Hf5Sb4 in P63/mcm; r2SCAN, intrinsic part, bands filled at 300 K; spin Hall conductivity in r2SCAN: -866 ħ/e S/cm; spin Hall conductivity in r2SCAN with the spin along its own flow: 119 ħ/e S/cm
tetragonal Ac2ZnO2 in I4/mmm, #139; Meep, on r2SCAN; wire-grid extinction ratio at 365 nm: 5.0 dB; wire-grid transmittance at 365 nm: 83 %
tetragonal SnGe2Si in I-42d, #122; Boltzmann equation in the hybrid HSE06; share of the lattice thermal conductivity that is tunnelling between modes at 300 K by the Boltzmann equation in HSE06: 0.56 %; ratio of the best direction's lattice thermal conductivity to the worst's at 300 K by the Boltzmann equation in HSE06: 1.16; lattice thermal conductivity in its worst direction at 300 K by the Boltzmann equation in HSE06: 27.20 W/(m K); mean width of the phonons, as a share of their frequency, at 300 K by the Boltzmann equation in HSE06: 0.25 %; mean lattice thermal conductivity in HSE06 at 300 K: 30.04 W/(m K)
cadmium silicon phosphide chalcopyrite, carriers: holes, per-atom: 0.1; DFT (r2SCAN); superconducting temperature with 0.1 holes per atom in r2SCAN: 1.5 K; superconducting temperature by anisotropic theory with 0.1 holes per atom in r2SCAN: 1.9 K; electron-phonon coupling λ with 0.1 holes per atom in r2SCAN: 0.46; logarithmic mean energy of the phonons that couple with 0.1 holes per atom in r2SCAN: 18.4 meV
Hf2TcAl in Fm-3m; DFT (r2SCAN); volume: 18.0 Å³/atom
monoclinic Ni3Cu4Zn in C2/m, #12; DFT (r2SCAN); formation energy: -0.02 eV/atom
rhombohedral AlSiS in R-3m, #166; r2SCAN+rVV10, at 300 K with vibrations; volume at 300 K with vibrations by r2SCAN: 21.60 Å³ per atom
Zr3Be2B4 in P-62m; DFT (r2SCAN); ratio of the second-greatest to the greatest of the three principal plasma energies: 1; share of sunlight that a flat surface absorbs: 49 %; transmittance of daylight through a film 200 nm thick: 0.00 %; plasmonic quality −ε1/ε2 at 555 nm: 0.00; reflectance at 555 nm: 37 %; contrast of the reflectance between polarisations at 555 nm: 8 points
tetragonal La3Al2 in P4_2/mnm, #136; DFT (r2SCAN) (remark: the magnetic order is undecided); magnetic moment: 0.00 μB/atom
inverse Heusler Fe2CoSi in F-43m; DFT (r2SCAN); width of the hyperbolic range of photon energy: 0.00 eV; chroma C*: 3; lightness L*: 83; redness a*: 0.00; yellowness b*: 3; least plasma energy over polarisations: 5.28 eV
wurtz-stannite Ag2CdGeS4(120); r2SCAN+rVV10 (remark: perhaps lowered by a distortion); surface energy: 0.37 J/m2
cubic magnesium oxide in F-43m, #216; HSE06, of the electrons alone, at long wavelengths; birefringence: 0.000; refractive index: 1.662 [lab value: MgO (periclase, Fm-3m): refractive index 1.735 (at 589 nm)]
cubic AlMo4S8 in F-43m, #216; DFT (r2SCAN); shear modulus: 55 GPa; Young's modulus: 138 GPa
K2AgTaTe4 in Fddd; hybrid DFT (HSE06); calculated band gap: 2.02 eV
rhombohedral Gd2Ni7 in R-3m, #166; DFT (r2SCAN); share of the positive part of the expansion at 300 K that modes with a negative Grüneisen parameter cancel, by r2SCAN: 0.00 %; mean linear thermal expansion at 300 K in the full quasi-harmonic approximation by r2SCAN: 11.8 10⁻⁶/K
monoclinic SnW2O8 in P2/c, #13; Boltzmann equation in the hybrid HSE06; share of the lattice thermal conductivity that is tunnelling between modes at 300 K by the Boltzmann equation in HSE06: 3.59 %; ratio of the best direction's lattice thermal conductivity to the worst's at 300 K by the Boltzmann equation in HSE06: 1.39; lattice thermal conductivity in HSE06 at 300 K in the worst direction: 7.70 W/(m K); mean width of the phonons, as a share of their frequency, at 300 K by the Boltzmann equation in HSE06: 1.40 %; mean lattice thermal conductivity at 300 K by the Boltzmann equation in HSE06: 8.90 W/(m K)